DFT results

formula, system, theory, remark, result
low-density amorphous structure of InGaZnO4 at 4.75 grams per cubic centimetre, "In atom (bonded to 5 O; to 6 O without the defect; 2.25 Å from the defect) at an O vacancy (charge +2; the missing O was bonded to 3 In and 1 Ga; nearest metals In at 2.0 Å, In at 2.2 Å, Ga at 2.4 Å, In at 2.8 Å and Zn at 3.6 Å)", LAK on r2SCAN geometries, "such values missed their lab check, which had only other elements; a learned potential made the glass; includes a lasting rearrangement of the glass", ¹¹⁵In NQCC (C_Q) -108 MHz
•Ge≡Ge3 defect near the HfO2/Ge(001) interface, "0.7 Å into the Ge from interface 2, the lower (001) face of Ge against HfO2, total charge 0, reaction: Ge-H → bare Ge + H on a nearby anion", r2SCAN + harmonic transition-state theory, one path at one site in one model; only H's modes are counted; no tunnelling; not checked against measurements, "forward kinetic isotope effect, kH/kD, at 125 °C 2.3; forward kinetic isotope effect, kH/kD, at 400 °C 1.8; ratio of reverse rate constants for H and D, kr(H)/kr(D), at 125 °C 5.5; ratio of reverse rate constants for H and D, kr(H)/kr(D), at 400 °C 2.8"